2H-SiC (space group P63mc), (10-10) surface, 13.3 Å film, hydrogen-capped
functional: PBE
remark: doubtful: it includes the strain energy of another functional's geometry
surface energy relative to the bulk and H2 molecules: -0.104 J/m²